First-principles data

Cr$_{12}$O$_{17}$ [C2] by r2SCAN+U => maximum magnetic moment on an individual atom 2.51 μB, magnetization 0.00 T, E(lowest non-FM order) − E(FM) -65 meV per magnetic atom
MgP$_{8}$N$_{14}$ [Cmcm] by DFT-HSE06 => net spin moment 0.00 μB per atom
Li$_{2}$Ti$_{3}$Pt$_{2}$CuAl$_{3}$ [Imm2] by r2SCAN, on the structure from B3LYP, of the electrons alone, at long wavelengths => index of refraction computed with r²SCAN 4.890, r2SCAN birefringence 0.126
Ba$_{2}$BiGaO$_{6}$ [Fm$\bar{3}$m] by DFT-r2SCAN => modulus of rigidity 81 GPa, elastic modulus 203 GPa
Y$_{2}$W$_{3}$O$_{12}$ [P$\bar{1}$] by r2SCAN0 => net spin moment 0.00 μB per atom
Bi3Ni2TaO9 [P3c1] by r2SCAN+U => net spin moment 0.00 μB per atom
Sm$_{4}$MgGa$_{6}$Al$_{6}$ [Im$\bar{3}$m] by DFT-r2SCAN => ΔH$_{f}$ -0.53 eV atom⁻¹
BaRuGe$_{3}$ [I4mm], (105)-oriented surface by DFT-r2SCAN => surface energy 0.91 J m-2
SrZn$_{2}$F$_{6}$ [P$\bar{3}$1m] by DFT-r2SCAN => ε$_{elec}$ from r2SCAN 2.18
TlPrTe$_{2}$ [R$\bar{3}$m], carriers: electrons by PBEsol, with the gap widened to HSE06's (remark: 4f levels left out) => ε$_{∞}$ (scissor-corrected to the HSE06 gap) 9.3, static relative permittivity ε$_{r}$ with the bandgap opened to match HSE06 23.6
PtAuTe$_{4}$ [C2/m] by r2SCAN+rVV10 => width of the energy window where the principal components of Re ε differ in sign 0.00 eV, CIE 1976 a,b chroma 6, lightness L* 89, redness (a*) -1, CIELAB yellow-blue coordinate b* 6, plasma energy (minimum over polarisation directions) 3.45 eV
Na4CdP2 [R-3m] by r2SCAN+rVV10 => net spin moment 0.00 μB per atom